Computed values

With r2SCAN, we obtain for AsMg8N2Sb3 (space group Amm2) a density of states within about 0.4 eV of the Fermi energy of 0.389 states/eV per atom and a ΔE_mix vs. I4/mmm Mg4Sb2N and I4/mmm Mg4As2N of 12.10 meV atom⁻¹.
Calculations on PtY5Zn4(101) (space group P4/mmm) (3.5 Å thick) with HSEsol yield a density of states within about 0.2 eV of the Fermi energy of 0.930 states/eV per atom.
With evGW0@r2SCAN, we obtain for an isolated sheet of boron monoselenide (BSe) (space group Fmm2) (1L) a computed E_g of 4.4 eV.
Calculations on a neutral Au-on-Bi antisite (AuBi) in Au7Bi (space group Fm-3m) (supercell of 32 atoms) with r2SCAN yield an average nearest-neighbor outward relaxation at the defect site of -0.072 angstrom and a max. displacement of host atoms of 0.072 angstrom.
With PBEsol, we obtain for a neutral Co-on-Si antisite (CoSi) in CoRhSi2Sr2 (space group P-4m2) (supercell size: 24 atoms, reference: pure elements) a formation energy E_f of 3.3 eV.
Calculations on a substitutional Au impurity at the Co site (AuCo) in Al5CoSc (space group P4/mmm) (sublattice concentration 1/4) with optB88-vdW (remark: doubtful: it includes the strain energy of another functional's geometry) yield a substitutional energy of 0.9 eV.
Calculations on the (100) surface of In2GaAlTe4 (space group I-42m) (12.4 Å film) with PBEsol yield a conduction band minimum below the vacuum level of 4.8 eV.
Calculations on FePd5(010) (space group Cmmm) (17.2 Å thick) with HSE06 yield a density of states within about 0.2 eV of the Fermi energy of 0.443 states/eV per atom, a spin polarization near E_F of -56.85 % and a largest single-site spin moment (m_max) of 3.841 μB.
Calculations on a (010) slab of silver aluminum sulfide (AgAlS2) (space group Pna2_1) (11.8 Å thick) with PET-MAD-S 1.6 (machine-learned potential) yield a surface energy γ of 0.5 J/m2.
Calculations on a substitutional Te impurity at the Se site (TeSe) in Hf2S5SeSn (space group P3m1) (sublattice concentration 1/4) with M06-2X yield a computed largest energy gap near the Fermi level of 3.184 eV and a computed energy gap between occupied and unoccupied states of 3.184 eV.
Calculations on BRh2(010) (space group Pnma) (3.8 Å thick) with r2SCAN+D3(BJ) yield a surface energy γ of 2.3 J/m2.
Calculations on Al2AuTi3(100) (space group Cmmm) (3.9 Å thick) with HSE06 yield a density of states within about 0.2 eV of the Fermi energy of 1.195 states/eV per atom.
With r2SCAN+rVV10, we obtain for LiNa2Rh3S6 (space group R-3) an average electron effective mass of 0.41 m0.
With r2SCAN, we obtain for a neutral Hf vacancy in MgMnHfSe4 (space group Imma) (28-atom cell) a density of states within about 0.4 eV of the Fermi energy of 0.394 states/eV per atom, a net spin magnetic moment per cell of 0.002 μB and a largest single-site spin moment (m_max) of 3.937 μB.
Calculations on a substitutional Pb impurity at the Nb site (PbNb) (next to 3 C and 3 N) in CMoN2Nb2 (space group P3m1) (sublattice concentration 1/8) with r2SCAN yield a substitutional energy of 6.7 eV.
With HISS, we obtain for BaO3Sr2(100) (space group Immm) (7.4 Å thick) a computed minimum vertical band gap of 3.341 eV.